DFT results

Task: estimate the rev-vdW-DF2 result for Ga<sub>2</sub>O<sub>3</sub> [Pnma] (+2.25% uniaxial strain along [100]).
Answer: computed band gap 1.32 eV
When unstrained Ga2O3 (C2/m) is measured, the band gap is 4.85 eV (300 K).

Task: estimate the HSE06 hybrid DFT result for Li<sub>2</sub>GeS<sub>3</sub> [Imm2].
Answer: computed band gap 2.36 eV

Task: estimate the HSEsol result for Au6In5 [C2/m].
Answer: computed band gap 0.00 eV

Q: What does rev-vdW-DF2 give for CaAg6Ge2 [P4/mmm] (+2% biaxial strain in the (001) plane, other dimensions held)?
A: The computed band gap is 0.00 eV.

Task: estimate the GW (G₀W₀@HSE06) result for TiSn<sub>3</sub>S<sub>7</sub>Se [R3m] (+2% uniaxial strain along [0001], other dimensions held).
Answer: computed band gap 1.58 eV

Task: estimate the M06-HF result for AgC2N3 [Pnma] (at 4 GPa).
Answer: computed band gap 10.27 eV

Task: estimate the HSE06 hybrid DFT result for TiRh [P4/mmm] (-1% biaxial strain in the (001) plane).
Answer: computed band gap 0.00 eV
When unstrained TiRh (phase not stated) is measured, the band gap is 0 eV (a metal, no gap).

Task: estimate the HSE06 hybrid DFT result for CaTaO2 [C2/m] (on the lattice of CaVO2).
Answer: computed band gap 0.00 eV

Task: estimate the HSE06 hybrid DFT result for AgBC<sub>4</sub>N<sub>4</sub> [P-43m] (at 1.5 GPa).
Answer: computed band gap 5.96 eV

Q: What does SOGGA give for Ce<sub>2</sub>Cu<sub>2</sub>O<sub>2</sub>TeS [Imma]?
A: The computed band gap is 0.00 eV.

Task: estimate the optB88-vdW result for TiZrCN [P4mm].
Answer: computed band gap 0.00 eV

Q: What does HSE06 hybrid DFT give for Ag<sub>6</sub>SeO<sub>6</sub> [R-3] (+1% biaxial strain in the (11-20) plane)?
A: The computed band gap is 0.91 eV.

Task: estimate the HSE06 hybrid DFT result for chalcostibite CuSbS<sub>2</sub> (-3.6% uniaxial strain along [010]).
Answer: computed band gap 1.66 eV
Measurements on CuSbS2 (Pnma) find an optical gap of 1.5 eV (surface oxidised to antimony oxide, optical measurements).

Q: What does vdW-DF give for Zr<sub>8</sub>Co<sub>2</sub>N [C2/m] (-1.2% uniaxial strain along [010])?
A: The computed band gap is 0.00 eV.

Task: estimate the PBEsol+DMFT result for Fe4STe3 [P4mm] (+1.5% biaxial strain in the (001) plane).
Answer: computed band gap 0.00 eV

Q: What does HSE06+D3 give for ordered Ga<sub>0.875</sub>Al<sub>0.125</sub>Te<sub>0.375</sub>Se<sub>0.625</sub> [P3m1]?
A: The computed band gap is 1.45 eV.